First-principles data

Calculations on SrCa3Pt2 intermetallic (Pmc21) with r²SCAN yield a mean interband ε″ (800–2500 nm) of 32.
With r²SCAN, we obtain for YPt2GeSi (P4/nmm) an optical dielectric constant (real part, 633 nm) of -1.6 and an imaginary permittivity ε″ at 633 nm of 11.